{"formula": "Si", "case": "substitutional Cr impurity, q = -1, S = 3/2, approximately C_3v symmetry", "xc": "HSE06", "net unpaired spin on all chromium atoms combined [electrons]": 3.58, "net unpaired spin on all silicon atoms combined [electrons]": -0.58}
{"formula": "monoclinic HfO2", "sg": "P21/c", "case": "Hf-site Cr, net charge -2, spin quantum number 2, approx. C1 local symmetry", "xc": "PBEsol on HSE06 geometries", "net unpaired spin on all chromium atoms combined [electrons]": 3.59, "net unpaired spin on all hafnium atoms combined [electrons]": 0.10, "net unpaired spin on all oxygen atoms combined [electrons]": 0.31}
{"formula": "α-quartz SiO2", "sg": "P3221", "case": "Cr on Si's site, charge 0, spin 1, about C2 symmetry", "xc": "DD-PBE0 on HSE06 geometries", "net unpaired spin on all chromium atoms combined [electrons]": 1.85, "net unpaired spin on all oxygen atoms combined [electrons]": 0.14, "net unpaired spin on all silicon atoms combined [electrons]": 0.01}
{"formula": "monoclinic Ga2O3", "case": "Ga-site Cr, defect charge +2, S = 1/2, Ga position (4 × O, d_avg = 1.84 Å), ~Cs point symmetry", "xc": "HSE06", "net unpaired spin on all chromium atoms combined [electrons]": 1.00, "net unpaired spin on all gallium atoms combined [electrons]": 0.02, "net unpaired spin on all oxygen atoms combined [electrons]": -0.02}